Computed values

Compound  System  Method  Remark  Wave number (harmonic) [cm-1]
α-cristobalite SiO2(101) with 4.9 single silanols per nm²  band of the rock of CH3 bonded to Si (mixed with the motion of the slab's own bonds; the 3rd highest in wavenumber of 3 such; one mode per cell) at the reacting site after the step O-H* + SiMe3(NMe2) → O-SiMe3* + HNMe2, 1.6 nm² cell  DFT (PBEsol)  such values missed their lab check in r2SCAN+rVV10; the product may have lower forms; less sure, as it couples to atoms that were held  653